Simulation summary

formula  case  method  remark  isotropic hyperfine coupling constant of ¹⁷⁷Hf [MHz]  ¹⁷⁷Hf anisotropic hyperfine parameter b (A∥ = a + 2b) [MHz]
ferroelectric orthorhombic HfO2  Ta-H pair (Ta_Hf–H_i), charge -1, spin 1/2, about C1 symmetry, nucleus: Hf with 7 O at 2.06 to 2.25 Å, 3.67 Å from the atom with the most spin  PBEsol on HSE06 geometries  hardly checked against measurements for such a metal; the electron may be partly the host's own; the isotropic part lacks core polarization  6.05  0.47